P4/mmm BaNb7O9(001) on I4/mmm Na4OI2(001); r²SCAN+rVV10 (remark: this method failed a lab check: work of separation); work of separation: 0.40 J m-2
film of Cu(111) on antifluorite-type Na$_{2}$O(111); r²SCAN+rVV10 (remark: this method failed a lab check: a work of adhesion's change between two substrates); work of separation: 0.59 J m-2; work of adhesion (capped at twice the metal surface energy): 0.59 J m-2; wetting angle θ: 133 deg
F-43m CdTe(110) on I4/mmm Sr2ZnN2(001); r²SCAN+rVV10; work of separation: 0.49 J m-2; shortest film–substrate distance: 2.16 Å; interface dipole potential: 1.95 eV
Pm-3m TbMg(110) on R-3c Zr3O(10-11); r²SCAN+rVV10; work of separation: 2.41 J m-2; shortest film–substrate distance: 2.37 Å; junction contact potential: 0.49 eV
film of Ir(111) on B-ended rhombohedral MoB2-type MoB$_{2}$(0001); r²SCAN+rVV10; work of separation: 4.09 J m-2; work of adhesion (capped at twice the metal surface energy): 4.09 J m-2; wetting angle θ: 66 deg; interfacial spacing d: 1.84 Å
ZrSiO$_{4}$(100) on a BaF$_{2}$(110) substrate; r²SCAN+rVV10; work of separation: 1.01 J m-2; shortest film–substrate distance: 2.07 Å; interface dipole potential: 2.28 eV
Pnma Ni2Si(001) on P4/nmm SnO(001); r²SCAN+rVV10 (remark: this method failed a lab check: work of separation); work of separation: 1.26 J m-2
P63/mmc MoTe2(0001) on P-3m1 La2O2Se(0001); r²SCAN+rVV10; work of separation: 0.37 J m-2; shortest film–substrate distance: 3.27 Å; interface dipole potential: 0.13 eV